{"formula": "zinc-blende ZnSe", "sg": "F-43m", "case": "Al on Zn's site, in its lowest form at each charge", "xc": "DFT-HSE06", "remark": "not checked against measurements", "change in formation energy at a hydrostatic volume change of -1.5% (charge +1, Fermi level at the valence band top) [meV]": 18, "change in formation energy at a hydrostatic volume change of +1.5% (charge +1, Fermi level at the valence band top) [meV]": -17, "change in formation energy at -2% biaxial strain in the (001) plane (charge +1, Fermi level at the valence band top) [meV]": 80, "change in formation energy at +2% biaxial strain in the (001) plane (charge +1, Fermi level at the valence band top) [meV]": 78, "change in formation energy at -1% strain under uniaxial stress along [110] (charge +1, Fermi level at the valence band top) [meV]": 50, "change in formation energy at +1% strain under uniaxial stress along [110] (charge +1, Fermi level at the valence band top) [meV]": 20}
{"formula": "•Si≡C3 defect near the interface of SiO₂ on polar-face 4H-SiC in model 3", "case": "0.6 Å into the 4H-SiC from interface 1, the Si face, (0001), of 4H-SiC against SiO2, total charge 0, reaction: Si• + HF → Si-F + H", "xc": "DFT-r2SCAN", "remark": "one path at one site in one model; the released atom ends up bonded, not free; not checked against measurements", "forward barrier [eV]": 1.04, "reverse barrier [eV]": 3.74, "reaction energy (final less initial state) [eV]": -2.70}